Cs2GeSe3 (C2/m) / Boltzmann equation in r2SCAN+rVV10 / share of the lattice thermal conductivity that is tunnelling between modes at 300 K by the Boltzmann equation in r2SCAN 24.63 % / ratio of the best direction's lattice thermal conductivity to the worst's at 300 K by the Boltzmann equation in r2SCAN 2.34 / lattice thermal conductivity in its worst direction at 300 K by the Boltzmann equation in r2SCAN 0.27 W/(m K) / mean width of the phonons, as a share of their frequency, at 300 K by the Boltzmann equation in r2SCAN 6.46 % / mean lattice thermal conductivity at 300 K by the Boltzmann equation in r2SCAN 0.45 W/(m K)
CdBeTe2 (I-42d) / Boltzmann equation in r2SCAN+rVV10 / share of the lattice thermal conductivity that is tunnelling between modes at 300 K by the Boltzmann equation in r2SCAN 1.47 % / ratio of the best direction's lattice thermal conductivity to the worst's at 300 K by the Boltzmann equation in r2SCAN 1.18 / lattice thermal conductivity in its worst direction at 300 K by the Boltzmann equation in r2SCAN 5.83 W/(m K) / mean width of the phonons, as a share of their frequency, at 300 K by the Boltzmann equation in r2SCAN 0.82 % / mean lattice thermal conductivity in r2SCAN with dispersion forces at 300 K 6.5 W/(m K)
rhombohedral Lu$_6$MoO$_{12}$ / Boltzmann equation in r2SCAN / share of the lattice thermal conductivity that is tunnelling between modes at 300 K by the Boltzmann equation in r2SCAN 15.16 % / ratio of the best direction's lattice thermal conductivity to the worst's at 300 K by the Boltzmann equation in r2SCAN 1.37 / lattice thermal conductivity in its worst direction at 300 K by the Boltzmann equation in r2SCAN 2.82 W/(m K) / mean width of the phonons, as a share of their frequency, in r2SCAN at 300 K 2.9 % / mean lattice thermal conductivity in r2SCAN at 300 K 3.16 W/(m K)
Bi6MoO12 (R-3) / Boltzmann equation in r2SCAN / share of the lattice thermal conductivity that is tunnelling between modes at 300 K by the Boltzmann equation in r2SCAN 44.38 % / ratio of the best direction's lattice thermal conductivity to the worst's at 300 K by the Boltzmann equation in r2SCAN 1.43 / lattice thermal conductivity in its worst direction at 300 K by the Boltzmann equation in r2SCAN 1.08 W/(m K) / mean width of the phonons, as a share of their frequency, at 300 K by the Boltzmann equation in r2SCAN 7.83 % / mean lattice thermal conductivity at 300 K by the Boltzmann equation in r2SCAN 1.24 W/(m K)
Cu2TiSe3 (C2/m) / Boltzmann equation in r2SCAN / share of the lattice thermal conductivity that is tunnelling between modes at 300 K by the Boltzmann equation in r2SCAN 7.17 % / ratio of the best direction's lattice thermal conductivity to the worst's at 300 K by the Boltzmann equation in r2SCAN 1.94 / lattice thermal conductivity in its worst direction at 300 K by the Boltzmann equation in r2SCAN 1.48 W/(m K) / mean width of the phonons, as a share of their frequency, at 300 K by the Boltzmann equation in r2SCAN 3.62 % / mean lattice thermal conductivity in r2SCAN at 300 K 2.27 W/(m K)
Al$_2$O$_5$Sr$_2$ (Pbca, no. 61) / Boltzmann equation in r2SCAN / share of the lattice thermal conductivity that is tunnelling between modes at 300 K by the Boltzmann equation in r2SCAN 18.66 % / mean width of the phonons, as a share of their frequency, in r2SCAN at 300 K 2.4 %
samarium orthovanadate (I4$_1$/amd, no. 141) / Boltzmann equation in r2SCAN / share of the lattice thermal conductivity that is tunnelling between modes at 300 K by the Boltzmann equation in r2SCAN 3.45 % / ratio of the lattice thermal conductivity in r2SCAN at 300 K in the best direction to that in the worst 1.28 / lattice thermal conductivity in r2SCAN at 300 K in the worst direction 8.14 W/(m K) / mean width of the phonons, as a share of their frequency, in r2SCAN at 300 K 1.9 % / mean lattice thermal conductivity at 300 K by the Boltzmann equation in r2SCAN 8.89 W/(m K)
Cd$_4$SeTe$_3$ (Pmm2, no. 25) / Boltzmann equation in r2SCAN / share of the lattice thermal conductivity that is tunnelling between modes at 300 K by the Boltzmann equation in r2SCAN 2.38 % / ratio of the best direction's lattice thermal conductivity to the worst's at 300 K by the Boltzmann equation in r2SCAN 1.06 / lattice thermal conductivity in its worst direction at 300 K by the Boltzmann equation in r2SCAN 4.07 W/(m K) / mean width of the phonons, as a share of their frequency, at 300 K by the Boltzmann equation in r2SCAN 2.82 % / mean lattice thermal conductivity in r2SCAN at 300 K 4.21 W/(m K)
CsAg(SeO4)2 (C2/m) / Boltzmann equation in r2SCAN / share of the lattice thermal conductivity that is tunnelling between modes at 300 K by the Boltzmann equation in r2SCAN 22.00 % / ratio of the best direction's lattice thermal conductivity to the worst's at 300 K by the Boltzmann equation in r2SCAN 6.01 / lattice thermal conductivity in its worst direction at 300 K by the Boltzmann equation in r2SCAN 0.40 W/(m K) / mean width of the phonons, as a share of their frequency, at 300 K by the Boltzmann equation in r2SCAN 6.10 % / mean lattice thermal conductivity at 300 K by the Boltzmann equation in r2SCAN 1.19 W/(m K)
NdGaSb2 (I-42d) / Boltzmann equation in r2SCAN+rVV10 / share of the lattice thermal conductivity that is tunnelling between modes at 300 K by the Boltzmann equation in r2SCAN 6.47 % / mean width of the phonons, as a share of their frequency, at 300 K by the Boltzmann equation in r2SCAN 1.34 %
indium(II) sulfide (Pnnm, no. 58) / Boltzmann equation in r2SCAN / share of the lattice thermal conductivity that is tunnelling between modes at 300 K by the Boltzmann equation in r2SCAN 1.31 % / ratio of the lattice thermal conductivity in r2SCAN at 300 K in the best direction to that in the worst 2.86 / lattice thermal conductivity in r2SCAN at 300 K in the worst direction 3.08 W/(m K) / mean width of the phonons, as a share of their frequency, in r2SCAN at 300 K 1.7 % / mean lattice thermal conductivity at 300 K by the Boltzmann equation in r2SCAN 6.12 W/(m K)
Zn5Te4Se (R3m) / Boltzmann equation in r2SCAN / share of the lattice thermal conductivity that is tunnelling between modes at 300 K by the Boltzmann equation in r2SCAN 1.00 % / ratio of the best direction's lattice thermal conductivity to the worst's at 300 K by the Boltzmann equation in r2SCAN 1.09 / lattice thermal conductivity in its worst direction at 300 K by the Boltzmann equation in r2SCAN 9.43 W/(m K) / mean width of the phonons, as a share of their frequency, at 300 K by the Boltzmann equation in r2SCAN 1.20 % / mean lattice thermal conductivity in r2SCAN at 300 K 10.0 W/(m K)